Calculated properties

Zr/AlP (110)
functional: r2SCAN with HSE06 band edges
remark: this method failed a lab check: a barrier's change between two contacts on one III–V crystal; this method failed a lab check: a barrier's change between two nitrides or other such compounds on Si or Ge
ΦBn: 0.51 eV
ΦBp: 1.75 eV

hexagonal Lu (0001) on monoclinic ZrO2 (110)
functional: r2SCAN+rVV10 with HSE06 band edges
remark: this method failed a lab check: a barrier's change between two metals on one substrate
ΦBn: 0.63 eV
ΦBp: 4.58 eV